We ran r²SCAN on tetragonal Ni4Rh5 (I4/mmm) and found that its width of the hyperbolic frequency range is 0.00 eV and its avg. Im ε_inter for λ from 800 to 2500 nm is 76.